Calculated properties

| compound | symmetry | system | functional | remark | formation energy E_f [eV] |
|---|---|---|---|---|---|
| GaAl3N3P | Amm2 | neutral Al-on-Ga antisite, 64-atom cell, from the pure elements | hybrid DFT (HSE06) | doubtful: it includes the strain energy of another functional's geometry | -1.2 |